First-principles data

Si(100)(2×1)-Cl, one Cl atop each dimer atom, etch step Cl2(g) → Cl (near the surface, with no covalent bond to it) + Cl (on a further Si), with none of the surface's bonds parted (the first reaction of Cl2 near the Si-Ge back bond of (*Ge)SiCl3; once the site has reacted with 2 Cl2; Ge in place of two of the site's Si neighbours), 1.18 nm² cell
functional: RPBE//r2SCAN+rVV10
remark: r2SCAN+rVV10 missed its lab check on barriers; a higher saddle may lie on the way; another bond may react more easily; includes the strain of a crowded layer; the product is barely a minimum
backward reaction barrier: 0.03 eV

near-interface Si dangling bond with one O and two Si back-bonds at SiO<sub>2</sub>-covered Si<sub>0.75</sub>Ge<sub>0.25</sub>(001) strained to Si, 0.7 Å into the Si0.75Ge0.25 from interface 2, total charge 0, reaction: Si-H → H in one of that atom's back bonds
functional: RPBE
remark: one path at one site in one model; the end is hardly a minimum; the same calculation in HSE06 missed its lab check
activation energy for the reverse reaction, E<sub>a</sub>,r: 0.00 eV
energy difference between final and initial states, E<sub>f</sub> − E<sub>i</sub>: 1.71 eV

hydroxylated α-cristobalite SiO<sub>2</sub>(101) with 4.9 single silanols per nm², reaction O-H* + Hf(NEtMe)4 → O-Hf(NEtMe)3* + HNEtMe (first ligand exchange), 1.63 nm² cell
functional: HSE06-D3(BJ)//r2SCAN+rVV10
remark: r2SCAN+rVV10 missed its lab check on barriers; a barrierless path may exist; a lower path may exist; other bonds change too
reverse barrier from the adsorbed products: 1.70 eV
overall energy barrier including desorption (largest rise from any state to a later one): 0.30 eV

(0001) face of 4H-SiC with one hydrogen atom bonded to every surface silicon atom, etch step (*C)2SiH2 + H(g) → (*C)SiH3 + *C• (H• breaking the Si-C back bond, from the Si side; once the site has reacted with 1 H2), 0.98 nm² cell
functional: HSE06-D3(BJ)//r2SCAN+rVV10
remark: this method missed its lab check on barriers; a lower path may exist; on the hexagonally stacked one of this polytype's two terraces; other bonds change too; semilocal DFT tends to lower or remove radicals' barriers
ΔE‡_rev: 0.29 eV

otherwise H-passivated Si(001)-2×1 surface, reaction SnH3* + H* → SnH2* + H2(g) (elimination from an adsorbed fragment; the group's H leaves with the other site's H) at neighbouring atoms of two dimers in one row (Ge-SnH3 and Ge-H), 2.36 nm² cell
functional: r2SCAN+rVV10
remark: not checked against measurements; a spin crossing wasn't calculated; its electronic state is in doubt; the path's product lies well above the lowest
reverse barrier from the adsorbed products: 0.07 eV